- hexagonal CsSr2AsI2 in P-6m2: DFT (r2SCAN) (remark: doubtful: it includes the strain energy of another functional's geometry) ΔHf -1.68 eV/atom
- cubic BeLaMn12 in Fm-3c: DFT (PBE) ΔHf 0.04 eV/atom